Calculated properties

A surface Rh atom (bonded to 9 Rh, and to Cl and Zr of the adsorbate; 0.1 Å above the adsorbate-free surface's top heavy atom; one of 3 alike) beside intact adsorbed ZrCl4 on uncovered (111) face of rhodium (adsorbed at a surface density of 1.01 × 10¹⁴ per cm²) was studied in PBEsol ΔSCF on r2SCAN+rVV10 geometries (remark: its lab check passed, but had no case like this), where its BE(Rh 3d5/2) relative to the Fermi edge with single-line experimental calibration equals 306.92 eV and its Rh 3d5/2 chemical shift referenced to the substrate's own Rh 3d5/2 line equals -0.30 eV.